Compound	Space group	System	Functional	Remark	Result
VZr2Hf2Se10	C2/m	free-standing 2D crystal, 1 layer	r²SCAN+D3(BJ)	-	formation energy from the elements -1.3 eV atom⁻¹
PtPu(001) surface	Cmcm	4.2 Å film	GGA-PBEsol	-	surface energy 1.4 J/m²
Ga3In5Te3Se5	P1	neutral vacancy on the selenium sublattice (V_Se) (site 2 of 5), 32-atom cell	HSE06+D3(BJ)	-	calculated width of the largest electronic gap close to EF 0.656 eV; calculated energy gap between occupied and unoccupied states 0.656 eV
InAg2La5	I4/mcm	neutral vacancy on the indium sublattice (V_In), 32-atom cell	r²SCAN	-	mean outward displacement of first-shell atoms from the defect site -0.224 Å; displacement d_max of the most displaced host atom 1.215 Å
NaCl-type indium(II) selenide	-	-	BEEF-vdW	-	DOS near EF (about ±0.4 eV) 0.479 states/eV per atom
Y5PtAu4	P4/mmm	(101) surface, 6.9 Å film	r²SCAN	-	mean nearest-neighbour distance 2.889 Å; z_max − z_min of the slab's atomic positions 5.820 Å; shortest nearest-neighbor distance 2.738 Å
BiSnAg	F-43m	-	MGGAC	-	DOS near EF (about ±0.4 eV) 0.353 states/eV per atom
GeSi3	P-4m2	neutral Ge vacancy (site 1 of 2), 48-atom cell	r²SCAN	doubtful: a label or description may not fit the structure that was computed	mean outward displacement of first-shell atoms from the defect site -0.641 Å; displacement d_max of the most displaced host atom 2.448 Å